Simulation summary

Within DFT (r2SCAN), a free-standing 0.86 nm diameter [110] nanowire of Al3Ti (space group I4/mmm) (D022 structure, 20 atoms per repeat, as Al15Ti5, 300 K, current along the wire) (remark: not checked against measurements; magnetic here, unlike the bulk, perhaps spuriously; a lower magnetic state may have been missed) is found to have a ballistic electrical conductance for a chemical potential shift of -0.2 eV of 3.15 G₀, a ballistic electrical conductance for a chemical potential shift of -0.1 eV of 3.26 G₀, a ballistic electrical conductance for a chemical potential shift of +0.1 eV of 3.05 G₀ and a ballistic electrical conductance for a chemical potential shift of +0.2 eV of 3.96 G₀.

A freestanding [100]-oriented nanowire, 1.17 nm in diameter, of AlOs (space group Pm-3m) (24-atom Al12Os12 repeat unit, axial transport at 300 K) was studied in PBEsol on rescaled r2SCAN geometries (remark: not checked against measurements; functionals differ widely on its moments), where its ballistic electrical conductance for a chemical potential shift of -0.2 eV equals 14.8 G₀, its ballistic electrical conductance for a chemical potential shift of -0.1 eV equals 13.4 G₀, its ballistic electrical conductance for a chemical potential shift of +0.1 eV equals 12.9 G₀ and its ballistic electrical conductance for a chemical potential shift of +0.2 eV equals 11.9 G₀.

Within PBEsol on rescaled r2SCAN geometries, a free-standing 0.44 nm diameter [110] nanowire of Os2Al3 (space group I4/mmm) (5 atoms per repeat, as Al3Os2, 300 K, current along the wire) (remark: not checked against measurements; partly reconstructed from the ideal cut) is found to have a ballistic electrical conductance for a chemical potential shift of -0.2 eV of 2.06 G₀, a ballistic electrical conductance for a chemical potential shift of -0.1 eV of 1.97 G₀, a ballistic electrical conductance for a chemical potential shift of +0.1 eV of 2.33 G₀ and a ballistic electrical conductance for a chemical potential shift of +0.2 eV of 2.34 G₀.

Within PBEsol on rescaled r2SCAN geometries, a freestanding [2-1-10]-oriented nanowire, 0.59 nm in diameter, of tantalum disilicide (space group P6222) (9-atom Ta3Si6 repeat unit, axial transport at 300 K) (remark: not checked against measurements; partly reconstructed from the ideal cut) is found to have a ballistic electrical conductance for a chemical potential shift of -0.2 eV of 2.99 G₀, a ballistic electrical conductance for a chemical potential shift of -0.1 eV of 1.43 G₀, a ballistic electrical conductance for a chemical potential shift of +0.1 eV of 1.01 G₀ and a ballistic electrical conductance for a chemical potential shift of +0.2 eV of 1.40 G₀.